At the vdW-DF-C09 level, PtNiSi (P3m1) shows a ΔHf of -0.5 eV atom⁻¹.
At the WC level, In3 Ti1 (I4/mmm, no. 139) shows a ΔHf of -0.1 eV atom⁻¹.
At the r²SCAN+D3(BJ) level, Hf1 O3 Zn1 (R-3, no. 148) (remark: doubtful: it includes the strain energy of another functional's geometry) shows a ΔHf of -2.8 eV atom⁻¹.
According to PET-MAD-S 1.6 (machine-learned potential), Cs2 F5 Ga1 (P4/mmm, no. 123) has a ΔHf of -3.1 eV atom⁻¹.
At the r2SCAN level, C1 Ge8 Si7 (R3m, no. 160) shows a ΔHf of 0.2 eV atom⁻¹.
According to optPBE-vdW, double perovskite Sr2CrSbO6 (C2/m, no. 12) has a ΔHf of -2.5 eV atom⁻¹.
At the r2SCAN level, Ag1 Li7 O4 (P-43m, no. 215) shows a ΔHf of -1.6 eV atom⁻¹.
At the HSE06 level, Ir3 Ni2 (C2/m, no. 12) shows a ΔHf of 0.1 eV atom⁻¹.
At the r2SCAN level, Ca2SnS3 (Immm) shows a ΔHf of -1.8 eV atom⁻¹.
According to vdW-DF-cx, Pb3 Se1 Te3 Zn1 (Cm, no. 8) (remark: doubtful: it includes the strain energy of another functional's geometry) has a ΔHf of -0.3 eV atom⁻¹.
According to AM05, Ir1 Ni2 Sr2 (Immm, no. 71) has a ΔHf of 0.0 eV atom⁻¹.
According to HSE06, As5 Nb2 P3 Ta2 (P1, no. 1) has a ΔHf of -0.7 eV atom⁻¹.
According to SOGGA, Bi4 Cl1 I3 S4 (P3m1, no. 156) (remark: doubtful: it includes the strain energy of another functional's geometry) has a ΔHf of -0.5 eV atom⁻¹.
At the PBEsol level, Al1 In3 Mg2 O8 (R-3m, no. 166) shows a ΔHf of -2.2 eV atom⁻¹.
At the LDA level, CoMgSb (F-43m) shows a ΔHf of -0.2 eV atom⁻¹.
According to r²SCAN+SOC, Al8 Sr3 Y1 (P3m1, no. 156) has a ΔHf of -0.3 eV atom⁻¹.
At the BLYP level, C2 N1 O3 Y6 (C2/m, no. 12) shows a ΔHf of -2.3 eV atom⁻¹.
At the PBEsol level, As1 Ca1 Mn2 N1 (Cmcm, no. 63) (remark: not the ground state) shows a ΔHf of -0.7 eV atom⁻¹.
According to optB88-vdW, Hf2 O1 Se1 (R3m, no. 160) has a ΔHf of -1.7 eV atom⁻¹.
At the PBEsol level, B1 Ca1 Cs1 N2 (I-4m2, no. 119) shows a ΔHf of -0.5 eV atom⁻¹.
According to SevenNet-0 (machine-learned potential), Al1 Ti3 Zr2 (R-3m, no. 166) has a ΔHf of -0.2 eV atom⁻¹.
According to AM05, Ni3CuPt2 (C2/m) (remark: doubtful: it includes the strain energy of another functional's geometry) has a ΔHf of 0.0 eV atom⁻¹.
At the vdW-DF3-opt2 level, Sr2MgBN3 (P4/mmm) shows a ΔHf of -0.9 eV atom⁻¹.
According to PET-OMAD-S (machine-learned potential), Cu4In (I4/m) has a ΔHf of 0.0 eV atom⁻¹.
According to LDA, ZrIrCu (Cmcm) has a ΔHf of -0.6 eV atom⁻¹.
According to r2SCAN, H1 Li1 Pr2 Se3 (Immm, no. 71) has a ΔHf of -1.7 eV atom⁻¹.
According to HSE06, LuCu4Au (F-43m) has a ΔHf of -0.3 eV atom⁻¹.
At the HSE06 level, Cu2 Ge1 Hg1 S2 Se1 Te1 (Cm, no. 8) (remark: doubtful: it includes the strain energy of another functional's geometry) shows a ΔHf of -0.3 eV atom⁻¹.
At the HSE06 level, Ti3Zn (P63/mmc) shows a ΔHf of 0.0 eV atom⁻¹.
According to r2SCAN, tungsten digermanide (I4/mmm, no. 139) has a ΔHf of 0.1 eV atom⁻¹.
According to RPA@r²SCAN, Al1 O1 Sc3 (Pm-3m, no. 221) has a ΔHf of -1.5 eV atom⁻¹.
According to BEEF-vdW, Au1 Cu1 Mg1 Sc1 (F-43m, no. 216) has a ΔHf of -0.5 eV atom⁻¹.